Simulation summary

At the HSE06 ΔSCF on r2SCAN+rVV10 geometries level, a surface Al atom (bonded to 3 O, and to F of the adsorbate; 0.5 Å above the adsorbate-free surface's top heavy atom; one of 2 alike) beside reacted WF6 (split into F4W (on Al and O) and 2 × F (on Al)) on bare α-Al2O3(0001) (coverage 0.73 per nm²) (remark: its lab check passed, but had no case like this; its calibration, in a metal, may not carry over; other products may be lower) shows an Al 2p3/2 binding energy (referenced to the vacuum level of the adsorbate-free surface, calibrated to one measured line) of 78.45 eV.